Compound, System, Method, Remark, "Transition-state energy, ETS, with the bare neutral site and NH3 in the gas phase as the energy zero [eV]", "EFS − E(site⁰) − E(NH3, gas) [eV]"
O vacancy near the nitrided SiO2/4H-SiC interface (polar faces), "0.4 Å into the amorphous SiO2 from interface 1, the Si face, (0001), of 4H-SiC against nitrided SiO2, total charge 0, reaction: Si-Si + NH3 → Si-NH2 + H-Si", r2SCAN+rVV10, one path at one site in one model; an end point may not be fully relaxed; may include a change elsewhere in the stack; not checked against measurements, 0.42, -0.92